When monoclinic ordered In0.5Al1.5O3 in Cm is calculated with DFT-PBE (remark: doubtful: it includes the strain energy of another functional's geometry), the energy of formation is -2.55 eV/atom. When an ultrathin sheet of rhombohedral PbSe2SnTe in R3m (1 monolayer) is calculated with r2SCAN+rVV10+SOC (remark: doubtful: it includes the strain energy of another functional's geometry), the energy of formation is -0.24 eV/atom. When an ultrathin sheet of monoclinic ordered GeS0.5Se0.5 in P2_1/m (1 monolayer) is calculated with rev-vdW-DF2, the energy of formation is -0.19 eV/atom. We ran DFT-PBE on cubic Al4CoMn4Ni3Si4 in P-43m and found that its energy of formation is -0.42 eV/atom. When hexagonal ordered Ta0.5Nb0.5N in P-6m2 is calculated with DFT-PBEsol, the energy of formation is -1.37 eV/atom. When YSc2AlN4 in R3m is calculated with DFT (LDA), the energy of formation is -1.97 eV/atom. We ran MACE-MPA-0 (machine-learned potential) on monoclinic AlGa2N2Sb in Cm and found that its energy of formation is -0.33 eV/atom. When orthorhombic NiRu5 in Pmn2_1 is calculated with rVV10 (remark: doubtful: it includes the strain energy of another functional's geometry), the energy of formation is 0.07 eV/atom. We ran SevenNet-l3i5 (machine-learned potential) on rhombohedral ordered ZrCoP0.5Sb0.5 in R3m and found that its energy of formation is -0.77 eV/atom. When δ-Al3Ni2 is calculated with SevenNet-0 (machine-learned potential), the energy of formation is -0.63 eV/atom. Experiment gives Al3Ni2 (P-3m1) a formation enthalpy of -282.6 kJ/mol (δ). We ran DFT (LDA) on orthorhombic ordered Al2Sn0.5Si0.5O5 in Amm2 (remark: doubtful: it includes the strain energy of another functional's geometry) and found that its energy of formation is -2.94 eV/atom. We ran PBE+D3(BJ) on triclinic Cl5F3I3Sb in P1 and found that its energy of formation is -1.01 eV/atom. When hexagonal AsMn3Ni3P2 in P-6 is calculated with DFT-PBEsol, the energy of formation is -0.52 eV/atom. When tetragonal C2TaZr in P4/mmm is calculated with MACE-MPA-0 (machine-learned potential), the energy of formation is -0.78 eV/atom. We ran PBE+D3(BJ) on monoclinic ReSe4W in Cm and found that its energy of formation is -0.33 eV/atom. We ran DFT-PBEsol on tetragonal AsGaMo in I4mm and found that its energy of formation is -0.28 eV/atom. When orthorhombic CdGaInS4 in Ama2 is calculated with r2SCAN+D3(BJ) (remark: doubtful: it includes the strain energy of another functional's geometry), the energy of formation is -0.85 eV/atom. We ran rSCAN on Zr2SnGeO8 in P2/m (remark: doubtful: it includes the strain energy of another functional's geometry) and found that its energy of formation is -2.78 eV/atom. We ran DFT-r2SCAN on monoclinic GeNiRuSi in Pm and found that its energy of formation is -0.44 eV/atom. When rhombohedral InO3Ti in R3c is calculated with SCAN (remark: doubtful: it includes the strain energy of another functional's geometry), the energy of formation is -2.44 eV/atom. When cubic InTe in Fm-3m is calculated with PET-OMAD-S (machine-learned potential), the energy of formation is -0.30 eV/atom. As measured, InTe (I4/mcm) has a formation enthalpy of -17.2 kcal/mol (298 K). When tetragonal ordered AuBr0.5Cl0.5 in I-4m2 is calculated with PET-MAD-S 1.6+D3(BJ) (machine-learned potential), the energy of formation is -0.27 eV/atom. When rhombohedral CrIr6MnSi8 in R3 is calculated with PET-OMat-S (machine-learned potential), the energy of formation is -0.51 eV/atom. We ran MACE-MPA-0+D3(BJ) (machine-learned potential) on tetragonal Be4CdSe5 in I-4m2 and found that its energy of formation is -0.71 eV/atom.